Q: What does hybrid DFT (HSE06) give for ullmannite-type IrBiSe(0 0 1) surface (9.4-Å-thick slab)?
A: The ionization potential is 4.88 eV.